Simulation summary

manganese zinc sulfide MnZnS2 (space group No. 8)
functional: DFT (PBEsol)
shortest bond length from Zn to its first coordination sphere: 2.315 Å
longest Zn–neighbour distance in the first coordination sphere: 2.330 Å

ZnAl6SiN8 (space group Pm)
functional: DFT (PBE)
shortest bond length from Zn to its first coordination sphere: 2.039 Å
longest Zn–neighbour distance in the first coordination sphere: 2.083 Å

Cd5ZnSSe5 (space group No. 8)
functional: r2SCAN meta-GGA
shortest bond length from Zn to its first coordination sphere: 2.454 Å
longest Zn–neighbour distance in the first coordination sphere: 2.518 Å

cadmium tin zinc oxide Cd2SnZnO4 (space group No. 6)
functional: r2SCAN+D3(BJ)
shortest bond length from Zn to its first coordination sphere: 1.926 Å
longest Zn–neighbour distance in the first coordination sphere: 2.024 Å

sodium zinc oxide Na2Zn2O3 (space group No. 14)
functional: r2SCAN meta-GGA
shortest bond length from Zn to its first coordination sphere: 1.942 Å
longest Zn–neighbour distance in the first coordination sphere: 2.044 Å

cadmium zinc gallium oxide CdZnGa4O8 (space group No. 12)
functional: DFT (PBE)
shortest bond length from Zn to its first coordination sphere: 2.106 Å
longest Zn–neighbour distance in the first coordination sphere: 2.191 Å

Cu-Zn-Al compound Cu3Zn2Al5 (space group No. 8)
functional: DFT (PBEsol)
shortest bond length from Zn to its first coordination sphere: 2.480 Å
longest Zn–neighbour distance in the first coordination sphere: 2.776 Å

HgZn3S4 (space group Pm)
functional: r2SCAN meta-GGA
shortest bond length from Zn to its first coordination sphere: 2.301 Å
longest Zn–neighbour distance in the first coordination sphere: 2.372 Å